Ge_Al in RhAl(110) (Al/Rh-terminated, site depth 4.3 Å)
functional: rev-vdW-DF2
remark: this method missed its lab check on pure metals
substitution energy (Ge taken from solid Ge, Al returned to solid Al): 1.55 eV

slab model of the monoclinic ZrO2 (-111) surface (P21/c, free-standing, 5 cation layers), O adatoms bound as peroxide, 1 per 44 Å² on each surface
functional: r²SCAN+rVV10
remark: not checked against measurements; rough
energy of a triplet state above the singlet: 3.7 eV

amorphous phase of In-Ga-Zn-O with 2:2:1 cation stoichiometry, O atom (bonded to 4 In at 2.08 to 2.19 Å), undefected host, quenched structure no. 7
functional: HSE06 on r²SCAN geometries
remark: such values missed their lab check; a learned potential made the glass
quadrupole coupling C_Q of ¹⁷O: 1.43 MHz

surface decomposition of CH3C(CH2)(CH3)N* to CH3C(CH2)CH3* + N* on the Si termination of Mo5Si3(110)
functional: RPBE//rev-vdW-DF2
remark: not checked against measurements
reaction energy (each species adsorbed separately): -0.50 eV

amorphous oxide of Ga and Zn in the atomic ratio 1:2, Zn atom (neighbours O at 1.92, 1.97, 1.99 and 2.14 Å; nearest metal Ga at 3.00 Å; 4.4 Å from the defect) at an O vacancy (charge +1; the missing O was bonded to 4 Zn; nearest metals Zn at 1.7 Å, Zn at 1.7 Å, Zn at 2.2 Å, Zn at 3.2 Å and Zn at 3.3 Å)
functional: r2SCAN
remark: not checked against measurements; a learned potential made the glass; the structure isn't a minimum in HSE06; the isotropic part lacks core polarization; this form is never the stable one in HSE06
isotropic ⁶⁷Zn hyperfine coupling: 11.1 MHz
principal ⁶⁷Zn hyperfine value (smallest in size): 10.1 MHz
principal ⁶⁷Zn hyperfine value (middle in size): 10.3 MHz
principal ⁶⁷Zn hyperfine value (largest in size): 12.8 MHz

amorphous In-Ga oxide (In:Ga = 3:1), O atom (neighbours In at 2.01 Å (which has 4 O), In at 2.08 Å (6 O), In at 2.11 Å (5 O)), defect-free, quenched sample 2, 1 eV broadening, energy scale calibrated to ZnO's measured peak
functional: r²SCAN with half a core hole
remark: such values missed their lab check; a learned potential made the glass
onset of the O K-edge absorption (where the cross-section reaches 0.25 Mb): 530.88 eV
centroid of the O K-edge absorption (over 528 to 548 eV): 538.56 eV
peak energy of the O K-edge absorption (1st of 3 peaks): 533.3 eV
peak energy of the O K-edge absorption (2nd of 3 peaks): 543.2 eV
peak energy of the O K-edge absorption (3rd of 3 peaks): 545.3 eV

amorphous HfO2 with 6.7 OH/nm², reaction MoCl5 → MoCl4* + Cl* at a full inhibitor layer of aniline (bound by aniline + OH* → C6H6N* + H2O; 4.2 per nm²), A = 1.19 nm² per cell
functional: optB88-vdW//r²SCAN+rVV10
remark: not checked against measurements; a surface atom is drawn up, over an unknown barrier; one patch of a glass that a learned potential made
reaction energy (from the separated reactants to the adsorbed products): -0.08 eV

vapor-phase Si(CF3)Cl3 splitting into neutral SiCl3 and CF3 fragments
functional: PBE0-D3(BJ)//ωB97X-D3(BJ)
remark: not checked against measurements
bond dissociation energy at 0 K: 3.37 eV

ZrI3 adsorbed on Si-terminated ZrSi2(021) (axes c < a < b)
functional: optB88-vdW//rev-vdW-DF2
remark: the same calculation in rev-vdW-DF2 missed its lab check
adsorption energy (negative if bound): -3.92 eV
formation energy (against Zr(s), HI(g) and H2(g)): -6.51 eV

anatase TiO2 supercell of 8 formula units with 1 Ta substituting for Ti and 1 N for O, lowest-energy arrangement identified, zero stress, space group Cm (No. 8)
functional: r²SCAN+rVV10
remark: not checked against measurements
share of N in the valence band edge: 0.45
share of O in the valence band edge: 0.45
share of Ti in the valence band edge: 0.08
share of Ti in the conduction band edge: 0.95

gaseous WS⁻, quartet, anion of: tungsten monosulfide
functional: B2GP-PLYP-D3(BJ)//ωB97X-D3(BJ)
remark: a ground state's spin is unsure; spin-contaminated
electronic energy of the sextet relative to the quartet: 0.19 eV

Br-loss channel forming InCl2⁻ in DEA to gaseous InCl2Br
functional: r²SCAN-D4//ωB97X-D3(BJ)
remark: not checked against measurements
thermochemical threshold energy at 0 K: -0.05 eV

(0001) surface of β-Si3N4 with NH2 and NH coverages of 6.0 and 6.0 nm⁻², surface N atom (bonded to 2 Si, and to Hf of the adsorbate; 1.4 Å below the adsorbate-free surface's top heavy atom) beside the adsorbed product of the step N-HfCl(NH2)2* + NH3 → N-Hf(NH2)3* + HCl (earlier: HfCl4 binds at N-H and loses Cl as HCl, then NH3 replaces the grafted group's Cl with NH2, releasing HCl (twice)), surface coverage 0.67 nm⁻²
functional: HSE06 ΔSCF on r²SCAN+rVV10 geometries
remark: its lab check passed, but had no case like this; the product may have lower forms
core-level N 1s binding energy (from the vacuum level of the adsorbate-free surface, calibrated to one measured line): 399.77 eV
core-level N 1s binding-energy shift (relative to the substrate's own line): -0.67 eV

Ru(0001) (clean surface), reaction Hf(NMe2)4 → Hf(NMe2)3* + NMe2* (Hf(NMe2)4 = tetrakis(dimethylamido)hafnium) at a full inhibitor layer of ethanol (bound by EtOH → C2H5O* + ½ H2; 5.7 per nm²), A = 1.57 nm² per cell
functional: optB88-vdW//r²SCAN+rVV10
remark: not checked against measurements; from a constrained structure, not a true saddle; the inhibitors move aside, over an unknown barrier
transition-state energy (relative to the separated reactants): 2.09 eV
activation barrier (from the adsorbed state): 2.91 eV
shift of the transition-state energy by the inhibitor (inhibited less uninhibited surface, each at its best site): 4.65 eV

reaction RhCl3⁺(g) → RhCl2(g) + Cl⁺(g)
functional: ωB97M-V//ωB97X-D3(BJ)
remark: not checked against measurements; a ground state's spin is unsure
dissociation energy at 0 K: 4.62 eV

gas-phase dissociative ionization e⁻ + ZrCl3(NEtMe) → ZrCl2(NEtMe) + Cl⁺ + 2 e⁻
functional: r²SCAN-D4//ωB97X-D3(BJ)
remark: not checked against measurements
thermochemical threshold energy at 0 K: 18.07 eV

CH3C(CH2)N(ads) on Ni(111)
functional: RPBE//rev-vdW-DF2
remark: the same calculation in rev-vdW-DF2 missed its lab check
formation energy (against CH4(g), NH3(g) and H2(g)): 3.99 eV

oxygen vacancy (V_O) in amorphous gallium zinc oxide with Ga:Zn = 1:1, 162-atom supercell, sample 2
functional: HSE06 + transition-state theory with r²SCAN prefactors
remark: a learned potential made the glass; not checked against measurements; corrected for the glass's own relaxation
log10 of the defect's diffusivity in cm²/s (at 100 °C, Fermi level at the conduction band minimum, with trapping at charge 0): -25.7
log10 of the defect's diffusivity in cm²/s (at 200 °C, Fermi level at the conduction band minimum, with trapping at charge 0): -20.7
log10 of the defect's diffusivity in cm²/s (at 300 °C, Fermi level at the conduction band minimum, with trapping at charge 0): -17.5
log10 of the defect's diffusivity in cm²/s (at 400 °C, Fermi level at the conduction band minimum, with trapping at charge 0): -15.2

InGaZnO4 (P2/m), interstitial O, Ga and Zn ordered in rows, charge -1, spin 1/2, about Cs symmetry, nucleus: Ga with 5 O at 1.90 to 1.94 Å, 1.92 Å from the atom with the most spin
functional: PBEsol on HSE06 geometries
remark: this charge is never the stable one; the state is in doubt; the isotropic part lacks core polarization
isotropic ⁶⁹Ga hyperfine coupling a: -46.0 MHz
axial ⁶⁹Ga hyperfine coupling b (A∥ = a + 2b): 1.61 MHz

N_O defect in a-In-Ga-O (In/Ga = 1/2), O site, first coordination shell in the undefected structure: 3 Ga at 1.87, 1.88, 2.04 Å
functional: HISS
remark: a learned potential made the glass; not checked against measurements, and a related check on crystals missed; one site in one model
reaction energy of filling the O vacancy (negative if favourable) (from ½N2, charge 0 when empty and -1 when filled, Fermi level at the conduction band minimum): -1.41 eV
reaction energy of filling the O vacancy (negative if favourable) (from ½N2, charge +2 when empty and -1 when filled, Fermi level at the conduction band minimum): -1.72 eV

amorphous oxide of In and Zn in the atomic ratio 5:1, O atom (bonded to 4 In; to 3 In without the defect; 2.73 Å from the defect) at an O vacancy (charge 0; the missing O was bonded to 4 In; nearest metals In at 1.8 Å, In at 2.0 Å, In at 2.8 Å, In at 2.8 Å and In at 3.7 Å)
functional: LAK on r²SCAN geometries
remark: such values missed their lab check; a learned potential made the glass; the structure isn't a minimum in HSE06; it may ionize in a larger cell; includes a lasting rearrangement of the glass; the sign means little, as η is near 1
quadrupole coupling C_Q of ¹⁷O: 3.89 MHz

amorphous SiO2 with 4.1 OH per nm², (cyclopentadienyl)trimethoxohafnium adsorbed on a full inhibitor layer of bis(dimethylamino)dimethylsilane (bound by SiMe2(NMe2)2 + H* → SiC4H12N* + C2H7N; 2.1 per nm²), 1.45 nm² cell
functional: transition-state theory on rev-vdW-DF2//r²SCAN+rVV10
remark: not checked against measurements; one patch of a glass that a learned potential made; the slab has a lower form; with estimated vibrations
log10 of the rate constant of molecular desorption in s⁻¹ (150 °C): 12.4

the aqueous equilibrium [Ag(NH3)(H2O)3]⁺ + NH3 ⇌ [Ag(NH3)2]⁺ + 3 H2O
functional: r²SCAN-D4/SMD//B3LYP-D4 with no outer waters
remark: the same calculation in ωB97M-V/SMD missed its lab check; the method's mean absolute error on like measurements is 8.8 log units
log10 of the binding constant at 25 °C: 10.1

Sn4As3 (R-3m, rhombohedral), after r2SCAN structural relaxation
functional: r2SCAN
remark: without dispersion, so weakly bound layers or chains may lie too far apart
mean Fermi velocity: 9.60 ×10⁵ m/s